Computed values

Hf0.5Zr0.5O2:Al,Ta (6.25 and 6.25 cat%, respectively) in the monoclinic P21/c phase, in-plane lattice fixed to the polar phase's (001) plane at +2% biaxial strain, most stable orientation of this phase, one Hf14Zr14Al2Ta2O64 special quasirandom structure; r2SCAN (remark: not checked against measurements); calculated energy gap (counting any defect levels) 4.14 eV
wurtzite-structure GaN containing 8.33 at.% magnesium and 8.33 at.% hafnium relative to total cations, stress-free, one Ga40Mg4Hf4N48 SQS, homogeneous ferroelectric reversal along the path through the layered-hexagonal nonpolar reference; HSE06 on r2SCAN+rVV10 geometries; calculated energy gap (at the transition state) 2.57 eV
Mg-doped polar orthorhombic HfO2 (Pca2₁) with Mg on 3.12% of cation sites and charge-compensating vacancies on 1.56% of O sites, (001) epitaxial film, 0% biaxial strain, alloy modeled by one Hf31MgO63 SQS; HSE06 on r2SCAN+rVV10 geometries (remark: not checked against measurements); calculated energy gap (counting any defect levels) 5.37 eV
wurtzite-structure AlN containing 8.33 at.% calcium and 8.33 at.% titanium relative to total cations, (0001) epitaxial film, 0% biaxial strain, alloy modeled by one Al40Ca4Ti4N48 SQS; HSE06 on r2SCAN+rVV10 geometries (remark: this method missed its lab check); calculated energy gap (counting any defect levels) 2.96 eV
rutile-structured TiO2 with Ti-site co-substitution of 2 Al and 2 Ta per 8-f.u. supercell, lowest arrangement found, stress-free, space group Imma; DD-PBE0 on r2SCAN+rVV10 geometries (remark: not checked against measurements); calculated energy gap 3.61 eV
wurtzite Ga0.75Sc0.25N containing 4.17 at.% yttrium relative to total cations, zero pressure, single Ga34Sc12Y2N48 SQS realization, lowest switching path found with all atoms free to move independently, 48 f.u.; HSE06 on r2SCAN+rVV10 geometries; calculated energy gap (at the transition state) 3.21 eV
sphalerite-structure ZnO:Ca (33.3 at.% of cations), relaxed lattice parameters and positions (zero stress), one Zn32Ca16O48 SQS, no configurational averaging; HSE06 on r2SCAN+rVV10 geometries (remark: this method missed its lab check); calculated energy gap (counting any defect levels) 3.29 eV
orthorhombic lanthanum gallium oxide; HSE06 on r2SCAN+rVV10 geometries; calculated energy gap 5.50 eV [measured: band gap 4.4 eV (orthorhombic perovskite)]
P21/c ZrO2 co-doped with 12.5% La and 6.25% Ce on the cation sublattice, charge-compensated by vacancies on 3.12% of O sites, relaxed lattice parameters and positions (zero stress), one Zr26La4Ce2O62 SQS, no configurational averaging; PBEsol (remark: not checked against measurements); calculated energy gap (counting any defect levels) 2.01 eV
tetragonal (P42/nmc) HfO2:B with B at a cation-site fraction of 6.25% and compensating V_O at an O-site fraction of 1.56%, relaxed lattice parameters and positions (zero stress), one Hf30B2O63 SQS, no configurational averaging; PBEsol (remark: not checked against measurements; the tetragonal cell is distorted, and is tetragonal only on average); calculated energy gap (counting any defect levels) 4.16 eV
rutile cell of 8 TiO2 formula units with 2 Ti replaced with Zn and 2 O atoms removed, space group P1, fully optimized lattice, most stable atomic arrangement found; DD-PBE0 on r2SCAN+rVV10 geometries (remark: not checked against measurements; the rutile cell is probably only metastable); calculated energy gap 4.10 eV
vacancy-compensated antipolar Pbca-ZrO2 (3.12 cation% Y, 3.12 cation% Ga, 1.56% of O sites vacant), relaxed lattice parameters and positions (zero stress), one Zr30YGaO63 SQS, no configurational averaging; PBEsol (remark: not checked against measurements); calculated energy gap (counting any defect levels) 3.71 eV
perovskite-type BaTiO3 in which hafnium replaces 6 of the titanium atoms in 8 formula units, one SQS realization, zero-stress geometry, s.g. P4mm; PBEsol (remark: not checked against measurements; its symmetry isn't settled); calculated energy gap 2.84 eV
silicon-doped Hf0.5Zr0.5O2 in the polar Pca2_1 phase, Si on 6.25% of cation sites, film orientation (001), biaxial strain -3%, one Hf15Zr15Si2O64 SQS, switching path: uniform, polar ↔ spacer layer swap; HSE06 on r2SCAN+rVV10 geometries; calculated energy gap (at the transition state) 5.66 eV
NaNbO3 in Cc; DD-PBE0 on r2SCAN+rVV10 geometries (remark: functionals give different space groups); calculated energy gap 4.52 eV [measured: NaNbO3 (Pbcm): band gap 3.4 eV (photoconductivity)]
monoclinic (P21/c) HfO2 with Y on 12.5% of the cation sites, Ce on 6.25% of the cation sites and compensating vacancies on 3.12% of the O sites, stress-free, one quasi-random Hf26Y4Ce2O62 cell; HSE06 (remark: not checked against measurements); calculated energy gap (counting any defect levels) 3.93 eV
Al-doped antipolar orthorhombic Pbca ZrO2 with 12.5% Al on the cation sites and 3.12% charge-compensating O vacancies on the O sites, relaxed lattice parameters and positions (zero stress), one Zr28Al4O62 SQS, no configurational averaging; HSE06 on r2SCAN+rVV10 geometries (remark: not checked against measurements); calculated energy gap (counting any defect levels) 5.11 eV
polar orthorhombic HfO2 containing Zr on 50% of the cation sites in a planar arrangement, adjacent cation planes normal to the a axis being filled in turn, Hf16Zr16O64 supercell, cell shape and volume relaxed to zero stress; HSE06 on r2SCAN+rVV10 geometries; calculated energy gap (counting any defect levels) 5.70 eV
Sc-doped monoclinic ZrO2 (P21/c) with Sc on 6.25% of cation sites and charge-compensating vacancies on 1.56% of O sites, in-plane lattice fixed to the polar phase's (001) plane at -1% biaxial strain, most stable orientation of this phase, one Zr30Sc2O63 special quasirandom structure; HSE06 on r2SCAN+rVV10 geometries (remark: not checked against measurements); calculated energy gap (counting any defect levels) 5.04 eV
titanium-doped Hf0.5Zr0.5O2 in the polar Pca2_1 phase, Ti on 6.25% of cation sites, zero pressure, single Hf15Zr15Ti2O64 SQS realization, lowest switching path found with all atoms free to move independently, 32 f.u.; HSE06 on r2SCAN+rVV10 geometries; calculated energy gap (at the transition state) 4.95 eV
Be-doped polar orthorhombic Hf0.5Zr0.5O2 (Pca2₁) with Be on 6.25% of cation sites and charge-compensating vacancies on 3.12% of O sites, zero pressure, single Hf15Zr15Be2O62 SQS realization, lowest switching path found with all atoms free to move independently, 32 f.u.; HSE06 on r2SCAN+rVV10 geometries (remark: the saddle is unconfirmed); calculated energy gap (at the transition state) 5.04 eV
6.25 cat.% La + 6.25 cat.% Al co-doped tetragonal Hf0.5Zr0.5O2 (P42/nmc) with compensating O vacancies on 3.12% of O sites, relaxed lattice parameters and positions (zero stress), one Hf14Zr14La2Al2O62 SQS, no configurational averaging; HSE06 (remark: not checked against measurements; the tetragonal cell is distorted, and is tetragonal only on average); calculated energy gap (counting any defect levels) 5.63 eV
wurtzite-structure AlN containing 8.33 at.% zinc and 8.33 at.% silicon relative to total cations, (0001) epitaxial film, +1% biaxial strain, alloy modeled by one Al40Zn4Si4N48 SQS; HSE06 on r2SCAN+rVV10 geometries (remark: this method missed its lab check); calculated energy gap (counting any defect levels) 4.54 eV
TiO2:Lu (α-PbO2 structure, 2 Lu_Ti and 1 V_O in the 8-f.u. cell), space group P1, fully optimized lattice, most stable atomic arrangement found; HSE06 on r2SCAN+rVV10 geometries (remark: not checked against measurements; the α-PbO2-type cell is probably only metastable; the α-PbO2-type cell is partly reconstructed; the α-PbO2-type cell's phonons weren't tested; 4f levels left out); calculated energy gap 4.42 eV
wurtzite GaN with Lu on 33.3% of the cation sites, (0001) film at 0% biaxial strain, one quasi-random Ga32Lu16N48 cell; LDA (remark: the same calculation in HSE06 missed its lab check); calculated energy gap (counting any defect levels) 2.20 eV
Pca2_1 ZrO2:(La,Gd) with 6.25% La and 6.25% Gd on the cation sublattice and 3.12% charge-compensating V_O on the O sublattice, relaxed lattice parameters and positions (zero stress), one Zr28La2Gd2O62 SQS, no configurational averaging; HSE06 on r2SCAN+rVV10 geometries (remark: not checked against measurements; the polar phase is strongly distorted; 4f levels left out); calculated energy gap (counting any defect levels) 5.20 eV
cerium-doped HfO2 in the polar Pca2_1 phase, Ce on 6.25% of cation sites, (001) film under -3% biaxial strain, one quasirandom Hf30Ce2O64 supercell, lowest of the unconstrained polarization-reversal paths found, 32 f.u. reversed; HSE06 on r2SCAN+rVV10 geometries; calculated energy gap (at the transition state) 4.10 eV
Bi-doped polar orthorhombic Hf0.5Zr0.5O2 (Pca2₁) with Bi on 18.8% of cation sites and charge-compensating vacancies on 4.69% of O sites, zero pressure, single Hf13Zr13Bi6O61 SQS realization, lowest switching path found with all atoms free to move independently, 32 f.u.; HSE06 on r2SCAN+rVV10 geometries; calculated energy gap (at the transition state) 3.58 eV
tetragonal (P42/nmc) Hf0.25Zr0.75O2 with Ba on 6.25% of the cation sites and compensating vacancies on 3.12% of the O sites, stress-free, one quasi-random Zr23Hf7Ba2O62 cell; r2SCAN (remark: not checked against measurements; the tetragonal cell is distorted, and is tetragonal only on average); calculated energy gap (counting any defect levels) 4.46 eV
Ga-doped monoclinic Hf0.5Zr0.5O2 (P21/c) with Ga on 18.8% of cation sites and charge-compensating vacancies on 4.69% of O sites, relaxed lattice parameters and positions (zero stress), one Hf13Zr13Ga6O61 SQS, no configurational averaging; r2SCAN+rVV10 (remark: not checked against measurements); calculated energy gap (counting any defect levels) 4.22 eV
Pca2₁ ZrO2 with La on 3.12% and Nb on 3.12% of the cation sites, relaxed lattice parameters and positions (zero stress), one Zr30LaNbO64 SQS, no configurational averaging; HSE06 (remark: not checked against measurements); calculated energy gap (counting any defect levels) 4.77 eV
wurtzite GaN containing 16.7 at.% dysprosium relative to total cations, stress-free, one Ga40Dy8N48 SQS, homogeneous ferroelectric reversal along the path through the layered-hexagonal nonpolar reference; HSE06 on r2SCAN+rVV10 geometries (remark: 4f levels left out); calculated energy gap (at the transition state) 2.31 eV